{"compound": "trigonal O8Si2SnTi", "space_group": "P3", "system": "at 4 GPa", "method": "DFT-PBEsol", "directional harmonic mean hole mass ⟨1/mh*⟩⁻¹ [m0]": 2.601}